Calculated properties

| compound | space group | case | functional | remark | result |
|---|---|---|---|---|---|
| diffusion of the O self-interstitial along the Σ5 (310)[001] symmetric tilt grain boundary in rock-salt MgO | - | charge -2 | r²SCAN | this method missed its lab check; no finite-size charge correction | Em along [001] 0.40 eV; Em along [1-30] 2.79 eV; migration barrier along the easiest direction, referenced to bulk 0.06 eV |
| diffusion of the interstitial F along the coincidence interface of Al3Sc(111) with Ti-terminated TiN(111) | - | coincidence-site match of 1:4 surface cells, θ = 0°, TiN strain -3.4%, -3.4% | RPBE | the same calculation in r2SCAN missed its lab check; an idealized interface | Em along [10-1] 0.58 eV; Em along [-12-1] 0.58 eV; migration barrier along the easiest direction, referenced to bulk 0.09 eV; migration barrier in the easiest direction minus the bulk's, plus the segregation energy -0.34 eV |
| Mo2C | Pbcn, #60 | vacancy-assisted Cr migration, substituting for Mo, with an Mo vacancy partner, cell setting a < c < b | r²SCAN | not checked against measurements; activation energies built on it missed their lab check | Em along [100] 2.61 eV; upper bound on Em for in-plane migration in (010) 2.65 eV; upper bound on the barrier to 3D long-range migration, Em 2.68 eV; highest saddle-point energy for solute jumps, relative to the most stable solute–vacancy pair 2.17 eV |
| MoP | P-6m2, #187 | vacancy-assisted Sc migration, on the Mo sublattice, in a pair with one Mo vacancy | optB86b-vdW on r²SCAN geometries | not checked against measurements; a structure wasn't relaxed in its final electronic state; activation energies built on it missed their lab check | barrier to migration parallel to the (001) plane 3.95 eV; upper bound on the barrier to 3D long-range migration, Em 5.42 eV; highest saddle-point energy for solute jumps, relative to the most stable solute–vacancy pair 2.16 eV |
| RuAl | Pm-3m | La migration by the vacancy mechanism, starting from La on Ru's site and a vacancy of Ru, whose lowest pair has La moved to Al's site | r²SCAN | not checked against measurements; an upper bound; activation energies built on it missed their lab check | Em (3D) 2.86 eV; highest saddle-point energy for solute jumps, relative to the most stable solute–vacancy pair 1.77 eV |
| HfN | Fm-3m | Cd migration by the vacancy mechanism, on N's site, paired with a vacancy of N | r²SCAN | not checked against measurements; activation energies built on it missed their lab check | Em (3D) 3.19 eV; highest saddle-point energy for solute jumps, relative to the most stable solute–vacancy pair 2.76 eV |
| MoSi2 | I4/mmm, #139 | vacancy-assisted Ca migration, on the Si sublattice, in a pair with one Si vacancy | RPBE on r²SCAN geometries | not checked against measurements; activation energies built on it missed their lab check | barrier to migration parallel to the (001) plane 1.23 eV; upper bound on the barrier to 3D long-range migration, Em 2.06 eV; highest saddle-point energy for solute jumps, relative to the most stable solute–vacancy pair 0.30 eV |
| NbSi2 | P6_222, #180 | interstitial Os diffusion | PBEsol on r²SCAN geometries | not checked against measurements | Em along [001] 1.74 eV; Em (3D) 1.82 eV; formation energy of the highest transition state for Os migration, referenced to bulk Os 5.05 eV |
| NiSi | Pnma | Rh migration by the interstitial mechanism, axes b < a < c | r²SCAN | not checked against measurements | Em along [010] 2.84 eV; barrier to migration parallel to the (001) plane 3.28 eV; upper bound on the barrier to 3D long-range migration, Em 3.34 eV; formation energy of the highest transition state for Rh migration, referenced to bulk Rh 2.91 eV; E_int − E_min, with E_int for the true interstitial and E_min for the lowest-energy form, on a host site 1.76 eV; interstitial migration energy Em along a path that never takes a substitutional site 1.51 eV |
| WSi2 | I4/mmm, #139 | interstitial Sn diffusion | RPBE on r²SCAN geometries | not checked against measurements | barrier to migration parallel to the (001) plane 2.63 eV; upper bound on the barrier to 3D long-range migration, Em 3.83 eV |
| diffusion of the Cu vacancy along the Σ5 (310)[001] symmetric tilt grain boundary in θ-CuAl2 | - | - | GGA-PBEsol | not checked against measurements | Em along [001] 1.12 eV; Em along [1-30] 2.06 eV; migration barrier along the easiest direction, referenced to bulk 0.34 eV; migration barrier in the easiest direction minus the bulk's, plus the segregation energy 0.07 eV |
| W | Im-3m, #229 | vacancy-assisted Sb migration, on the W sublattice, in a pair with one W vacancy | r²SCAN | not checked against measurements | Em (3D) 2.55 eV; highest saddle-point energy for solute jumps, relative to the most stable solute–vacancy pair 0.55 eV; impurity–vacancy binding energy (positive if attractive) 1.07 eV |